Ba2Co2ClF7 (P21/m) by r2SCAN+U => u_rms(Ba) along a at 298 K 0.108 Å, root-mean-square displacement of barium atoms along b at 298 K 0.094 Å, root-mean-square displacement of barium along the c axis at 298 K 0.091 Å, u_rms(Co) along a at 298 K 0.091 Å, root-mean-square displacement of cobalt atoms along b at 298 K 0.084 Å, root-mean-square displacement of cobalt along the c axis at 298 K 0.088 Å
BaTbAgTe3 (Cmcm) by r2SCAN+rVV10 => u_rms(Tb) along a at 298 K 0.100 Å, root-mean-square displacement of terbium atoms along b at 298 K 0.110 Å, root-mean-square displacement of terbium along the c axis at 298 K 0.104 Å, u_rms(Te) along a at 298 K 0.103 Å, root-mean-square displacement of tellurium atoms along b at 298 K 0.108 Å, root-mean-square displacement of tellurium along the c axis at 298 K 0.107 Å
LaRh2B2C (I4/mmm) by r²SCAN => root-mean-square displacement of carbon along the c axis at 298 K 0.068 Å, root mean square atomic displacement (C, ⊥ c, 298 K) 0.082 Å
Co2TeO6 (P42/mnm) by r2SCAN+U => root-mean-square displacement of cobalt along the c axis at 298 K 0.043 Å, root mean square atomic displacement (Co, ⊥ c, 298 K) 0.048 Å, root-mean-square displacement of tellurium along the c axis at 298 K 0.040 Å, root mean square atomic displacement (Te, ⊥ c, 298 K) 0.044 Å, root-mean-square displacement of oxygen along the c axis at 298 K 0.055 Å, root mean square atomic displacement (O, ⊥ c, 298 K) 0.072 Å
BaAgScSe3 (P21/m) by r2SCAN+rVV10 => u_rms(Sc) along a at 298 K 0.098 Å, root-mean-square displacement of scandium atoms along b at 298 K 0.094 Å, root-mean-square displacement of scandium along the c axis at 298 K 0.098 Å, u_rms(Se) along a at 298 K 0.105 Å, root-mean-square displacement of selenium atoms along b at 298 K 0.093 Å, root-mean-square displacement of selenium along the c axis at 298 K 0.096 Å
Ba2ScAlS5 (Cmc21) by r2SCAN+rVV10 => u_rms(Ba) along a at 298 K 0.087 Å, root-mean-square displacement of barium atoms along b at 298 K 0.110 Å, root-mean-square displacement of barium along the c axis at 298 K 0.108 Å, u_rms(Sc) along a at 298 K 0.087 Å, root-mean-square displacement of scandium atoms along b at 298 K 0.096 Å, root-mean-square displacement of scandium along the c axis at 298 K 0.096 Å
CoFeAlO4 (P4122) by r2SCAN+U => root-mean-square displacement of oxygen along the c axis at 298 K 0.067 Å, root mean square atomic displacement (O, ⊥ c, 298 K) 0.066 Å
MgSi2B12 (Pnma) by r²SCAN => u_rms(B) along a at 298 K 0.060 Å, root-mean-square displacement of boron atoms along b at 298 K 0.060 Å, root-mean-square displacement of boron along the c axis at 298 K 0.058 Å
Cu2HgGeSe3S (Cm) by r²SCAN => u_rms(Ge) along a at 298 K 0.101 Å, root-mean-square displacement of germanium atoms along b at 298 K 0.093 Å, root-mean-square displacement of germanium along the c axis at 298 K 0.099 Å, u_rms(Se) along a at 298 K 0.112 Å, root-mean-square displacement of selenium atoms along b at 298 K 0.101 Å, root-mean-square displacement of selenium along the c axis at 298 K 0.114 Å
LaAuTe2 (Pbcm) by r2SCAN+rVV10 => u_rms(Te) along a at 298 K 0.106 Å, root-mean-square displacement of tellurium atoms along b at 298 K 0.105 Å, root-mean-square displacement of tellurium along the c axis at 298 K 0.107 Å
ordered LiGa0.5Al0.5Se2 (I-4) by r²SCAN => root-mean-square displacement of selenium along the c axis at 298 K 0.115 Å, root mean square atomic displacement (Se, ⊥ c, 298 K) 0.109 Å
BaZn(SO4)2 (P-3) by r²SCAN => root-mean-square displacement of oxygen along the c axis at 298 K 0.117 Å, root mean square atomic displacement (O, ⊥ c, 298 K) 0.105 Å
SrSm2Al2O7 (I4/mmm) by r²SCAN => root-mean-square displacement of oxygen along the c axis at 298 K 0.075 Å, root mean square atomic displacement (O, ⊥ c, 298 K) 0.077 Å
CaCuSF (P4/nmm) by r²SCAN => root-mean-square displacement of calcium along the c axis at 298 K 0.092 Å, root mean square atomic displacement (Ca, ⊥ c, 298 K) 0.087 Å, root-mean-square displacement of copper along the c axis at 298 K 0.132 Å, root mean square atomic displacement (Cu, ⊥ c, 298 K) 0.130 Å, root-mean-square displacement of sulfur along the c axis at 298 K 0.090 Å, root mean square atomic displacement (S, ⊥ c, 298 K) 0.089 Å
Y2Cl3 (C2/m) by r2SCAN+rVV10 => u_rms(Y) along a at 298 K 0.101 Å, root-mean-square displacement of yttrium atoms along b at 298 K 0.087 Å, root-mean-square displacement of yttrium along the c axis at 298 K 0.098 Å, u_rms(Cl) along a at 298 K 0.106 Å, root-mean-square displacement of chlorine atoms along b at 298 K 0.113 Å, root-mean-square displacement of chlorine along the c axis at 298 K 0.105 Å
SmRhO3 (Pnma) by r²SCAN => u_rms(O) along a at 298 K 0.074 Å, root-mean-square displacement of oxygen atoms along b at 298 K 0.080 Å, root-mean-square displacement of oxygen along the c axis at 298 K 0.076 Å